Compound; Symmetry; Case; Method; Remark; Result
Sr and Zr co-doped wurtzite AlN (4.17% and 4.17% of cation sites, respectively); -; zero pressure, one Al₄₄Sr₂Zr₂N₄₈ SQS; PBEsol; the same calculation in r2SCAN+rVV10 missed its lab check; thickness-mode electromechanical coupling coefficient kt² 9.1 %
the gas-phase ligand exchange RhCl3 + Zn(C2H5)2 → Rh(C2H5)Cl2 + Zn(C2H5)Cl; -; -; ωB97X-D3(BJ); a ground state's spin is unsure; "ΔS_r(T = 298 K, P = 1 bar) -12.2 J/(mol K); change in zero-point energy on reaction 3.2 kJ/mol"
beta-gallium oxide; C2/m, #12; interstitial copper (Cuᵢ), charge state +1, free-carrier scattering neglected, directionally averaged; HSE06 (partly with r2SCAN force constants) + T-matrix and Boltzmann transport; "the same calculation in r2SCAN missed its lab check on dopants that give free carriers; the defect's scattering is probably a little low"; "k_L (300 K, defect conc. 1e17 cm⁻³) 16.2 W/m-K; κ_lat(300 K) at a defect concentration of 1×10¹⁸ cm⁻³ 16.2 W/m-K; k_L (300 K, defect conc. 1e19 cm⁻³) 15.9 W/m-K; lattice thermal conductivity at 300 K for a defect concentration of 1 × 10²⁰ cm⁻³ 13.8 W/m-K; κ_L at 300 K with 1 × 10²¹ defects/cm³ 8.17 W/m-K"
monoclinic GaAl₇N₈; Cm, #8; titanium-on-gallium substitution (Ti_Ga), chemically ordered alloy; DD-RSH-CAM; this method missed its lab check; "most positive stable charge 1 e; lower end of the stable charge-state range -1 e"
decomposition of adsorbed CH₃C(C)CH to adsorbed CH₃CC and adsorbed CH on the Ru(101̄1) surface; -; -; rev-vdW-DF2; -; "d_TS(C–C) of the breaking bond 1.84 Å; magnitude of the imaginary frequency at the transition state in the rigid-slab approximation 349 cm-1; transition-state net Bader charge of the adsorbate -1.04 e; ZPVE correction to the forward barrier height -0.07 eV"
isolated neutral Tc–Pb atom pair; -; in the lowest electronic state located; scalar-relativistic r2SCAN; -; "energy of the highest occupied orbital at an internuclear distance of 0.9 Å -4.83 eV; energy of the highest occupied orbital at an internuclear distance of 1 Å -4.93 eV; energy of the highest occupied orbital at an internuclear distance of 1.1 Å -4.82 eV; energy of the highest occupied orbital at an internuclear distance of 1.2 Å -4.56 eV; energy of the highest occupied orbital at an internuclear distance of 1.3 Å -4.36 eV; energy of the highest occupied orbital at an internuclear distance of 1.4 Å -4.22 eV"
gas-phase protolysis Ru(dmpd)2 + HCl → Ru(dmpd)Cl + Hdmpd; -; Hdmpd: 2,4-dimethyl-1,3-pentadiene, dmpd: 2,4-dimethylpentadienyl; ωB97M-V//ωB97X-D3(BJ); -; "quantum tunnelling correction factor at 100 °C from the Eckart model for the highest transition state 1; quantum tunnelling correction factor at 200 °C from the Eckart model for the highest transition state 1; quantum tunnelling correction factor at 300 °C from the Eckart model for the highest transition state 1; quantum tunnelling correction factor at 400 °C from the Eckart model for the highest transition state 1"
NiSi growth on Ni/Si-terminated NiSi(111) by thermal ALD with Ni(iPr2DAD)2 as precursor and SiHCl₃ followed by H₂ as co-reactants; -; doses: 10 Pa for 2 s then 100 Pa for 10 s then 100 Pa for 10 s, with 5 s purges, iPr-dad: 1,4-diisopropyl-1,4-diazabutadiene; a mean-field microkinetic model on r2SCAN+rVV10//rev-vdW-DF2 (worse than guessing on published processes); "this model missed its lab check; growth from the precursor alone may be false; the model has no sink for the precursor's carbon, so any that stays limits growth; some by-products' volatility is assumed; self-limited growth, with solid SiC favoured"; "net Ni gain per ALD cycle at a substrate temperature of 400 °C 0.34 atoms/nm²; net Si gain per ALD cycle at a substrate temperature of 400 °C 0.32 atoms/nm²"